Simulation summary

| crystal | symmetry | functional | bulk-to-shear modulus ratio | longitudinal elastic wave velocity (vl) [km s⁻¹] | S-wave velocity VS [km s⁻¹] | Debye velocity [km s⁻¹] | Debye temp. [K] | amorphous limit of the lattice thermal conductivity [W/m·K] |
|---|---|---|---|---|---|---|---|---|
| C34H26Co2N8O10 | P-1 | r2SCAN+rVV10 | 2.70 | 4.61 | 2.29 | 2.57 | 351 | 1.1 |